DFT results

orthorhombic ordered ScTa0.5Nb0.5N2O (space group Amm2) was studied in revPBE (remark: doubtful: it includes the strain energy of another functional's geometry), where its mixing energy relative to ScNbN2O and ScTaN2O in the Cmmm structure equals 0.413 meV per atom.